1. HfPt2S6 [C2/m, no. 12], 2D form, layer number N = 1: r2SCAN+rVV10 electron affinity (EA) 4.87 eV
2. GeSi2N4 [P21/m, no. 11], (0 1 0) face, 7.4-Å-thick slab: LDA electron affinity (EA) 5.26 eV
3. MnP2GeSe6, 2D form: PBEsol electron affinity (EA) 4.43 eV
4. cadmium dichloride [R-3m, no. 166], 2D form, 2 monolayers: PBEsol+D3 electron affinity (EA) 4.36 eV
5. TiGe2O6 [C2/c], (001) surface, 5.2 Å film: HSE06 electron affinity (EA) 4.21 eV
6. HfSnO4 [P21/m, no. 11], (1 0 0) face, 11.3-Å-thick slab: PBEsol electron affinity (EA) 5.02 eV
7. 1T-hafnium(IV) sulfide [P-3m1, no. 164], 2D form, layer number N = 1: LDA electron affinity (EA) 5.35 eV
8. Ga2AlSb3 [P3m1], (11-20) surface, 6.6 Å film: r2SCAN electron affinity (EA) 4.67 eV